Computed values

Hf8TeSeS2 in Imm2
functional: r2SCAN+SOC
remark: doubtful: it includes the strain energy of another functional's geometry
mixing energy relative to Hf$_4$SeS and Hf$_4$TeS in the P-6m2 structure: 13.42 meV/atom